Simulation summary

crystal, symmetry, system, theory, remark, result
WMoTe4, Pmn21, "sheet, 2 layers", LDA, -, workfunction 4.68 eV
Ga7AlP6Sb2, No. 6, "neutral antisite Ga on the Sb sublattice (Ga_Sb) (next to 2 Al and 2 Ga), 32 atoms/cell", HSEsol, "doubtful: the step to a band edge, which was taken from another method's bands, may not hold here", theoretical E_gap (HOMO-LUMO) 0.000 eV